crystal & space group & functional & formation enthalpy [eV per atom] \\
\hline
Fe1 Na4 O4 & P-1 & r2SCAN & -1.64 \\
As1 La4 Se2 Sn1 & P2/m & r2SCAN+rVV10 & -1.84 \\